PET-MAD-S 1.6 (machine-learned potential) gives a (100)-oriented surface of Au4CuGa in Cmmm, no. 65 (slab thickness = 8.3 Å) a γ_surf of 0.99 J/m^2.
PBEsol gives Pb at the Ge position (PbGe) in Ag2GeSeTe2 in Cm, no. 8 (1 of 6 replaced) a ΔE_sub of 0.20 eV.
PBEsol gives the (101) surface of Ba3Ti2O6 in I4/mmm (3.9 Å film) a calculated band-gap energy of 0.00 eV.
PBEsol gives Zn at the Ga position (ZnGa) in ordered In0.6Ga0.4Te in C2/m, no. 12 (1 of 6 replaced) a ΔE_sub of 0.01 eV.
PBEsol predicts that Ga substituting for Sn (site 2 of 2) in SnSi2Ge3 in Pmm2 (1 in 8) has a ΔE_sub of -0.16 eV.
PBEsol+SOC predicts that MgNi2 in Fd-3m has a DOS within ~0.4 eV of E_F of 0.894 states/eV per atom.
HSE06 predicts that Ti6AsPO in Cm, no. 8 has a DOS within ~0.4 eV of E_F of 0.458 states/eV per atom.
r2SCAN gives a (110)-oriented surface of Y2PtAg in P4/mmm, no. 123 (slab thickness = 7.4 Å) an electron work function of 3.21 eV.
PET-MAD-S 1.6+D3(BJ) (machine-learned potential) gives a (10-10)-oriented surface of Ti2Si in P6_3/mmc, no. 194 (slab thickness = 7.6 Å) a γ_surf of 2.72 J/m^2.
PBEsol gives the (110) surface of TaPd5Zn4 in P4/mmm (4.0 Å film) an electron work function of 4.55 eV.
r2SCAN+D3(BJ) gives 1T-hafnium diselenide in P-3m1, no. 164 a ΔH_f of -1.56 eV/atom.
HSE06 gives VWO5 in P1, no. 1 a highest spin moment of any atom of 1.008 μB.
PBEsol+DMFT predicts that AgCrTiS4 in I212121 has a largest long-lived d-shell local moment in the paramagnetic state of 3.063 μB and a max. d-shell μ_inst of 3.287 μB.
LAK predicts that Sc4Zr2Al2SiC in I4/mmm, no. 139 (remark: doubtful: it includes the strain energy of another functional's geometry) has a ΔH_f of -0.37 eV/atom.
GAM predicts that a (100)-oriented surface of Rb2NiH4 in I4/mmm, no. 139 (slab thickness = 14.6 Å) has a calculated direct band gap of 1.269 eV.
HSE06+D3 gives an isolated sheet of phosphonium bromide in P4/nmm, no. 129 (3-layer slab) a calculated direct band gap of 4.632 eV.
MACE-MPA-0 (machine-learned potential) predicts that ordered BaAgCuSe0.5S1.5 in Cm, no. 8 has an average volume per atom of 23.7 Å³/atom.
PBEsol predicts that a (10-10)-oriented surface of Mg2Ag3In in P-3m1, no. 164 (slab thickness = 16.2 Å) has a DOS within ~0.2 eV of E_F of 0.312 states/eV per atom.
r2SCAN predicts that ordered Zn0.5Hg0.5Se in Cm, no. 8 has a S-wave velocity of the polycrystalline material of 1.688 km/s and a θ_D from elastic constants of 190.7 K.
PET-OMat-S (machine-learned potential) predicts that NbAu2 in Cmmm, no. 65 has a Voigt–Reuss–Hill shear modulus of 67.12 GPa, a VRH Young's modulus of 179.3 GPa, a Poisson's ratio from the Hill-averaged bulk and shear moduli of 0.336, a v_L (polycrystal) of 4.197 km/s, a S-wave velocity of the polycrystalline material of 2.086 km/s and a θ_D from elastic constants of 268.6 K.
PBEsol predicts that NaLiMnBr4 in I-4 (remark: doubtful: two programs disagree under PBEsol) has an electron band mass of 6.41 m₀.
HSE06 predicts that a neutral P monovacancy (VP) (site 1 of 5) in ordered In0.375Ga0.625P0.625As0.375 in Pmm2, no. 25 (32-atom supercell, referenced to the pure elements) (remark: doubtful: it includes the strain energy of another functional's geometry) has an energy of formation of 3.05 eV.
HSE06 gives a neutral Ga monovacancy (VGa) in TaNiGa in F-43m, no. 216 (24-atom host supercell) (remark: doubtful: the moment doesn't fit the electron count, so bands are partly filled on this k-mesh) a calculated ε(lowest unoccupied) − ε(highest occupied) of 0.000 eV, a net spin magnetic moment per cell of 1.25 μB and a highest spin moment of any atom of 0.213 μB.
BEEF-vdW predicts that neutral interstitial Sn (Sn_i) in PdNi2Sn4 in R-3m, no. 166 (28-atom host supercell) has a DOS within ~0.4 eV of E_F of 0.365 states/eV per atom.
r2SCAN predicts that a neutral In monovacancy (VIn) in InCrFBr2 in P4/mmm, no. 123 (30-atom host supercell) has a DOS within ~0.4 eV of E_F of 0.117 states/eV per atom, a spin polarization near E_F of 98.68 %, a net spin magnetic moment per cell of 23 μB and a highest spin moment of any atom of 3.218 μB.
PBEsol gives the (010) surface of CuHgO2 in C2/m (4.5 Å film) a highest spin moment of any atom of 0.239 μB.
LDA predicts that AlGaS2I2 in Pc (remark: doubtful: it includes the strain energy of another functional's geometry) has an alloy formation enthalpy from the Pmn21 parent compounds GaSI and AlSI of 1.659 meV atom⁻¹.
HSE06 predicts that SrPd4Si in Pmma, no. 51 has a DOS within ~0.4 eV of E_F of 0.252 states/eV per atom.
r2SCAN gives a (100)-oriented surface of Fr2TaOCl5 in I4mm, no. 107 (slab thickness = 14.2 Å) a calculated band-gap energy of 3.07 eV.
r2SCAN gives Bi substituting for Cd in chalcopyrite CdSnP2 in I-42d (1 in 8) a ΔE_sub of 2.46 eV.
HSE06 gives a (110)-oriented surface of MgGa5 in C2/m, no. 12 (slab thickness = 11.0 Å) an electron work function of 4.23 eV.
optB86b-vdW predicts that neutral O at an interstitial site (O_i) in ordered Mg0.5Zn0.5Se in Cm, no. 8 (24-atom supercell, referenced to the pure elements) (remark: doubtful: it includes the strain energy of another functional's geometry) has an energy of formation of -1.15 eV.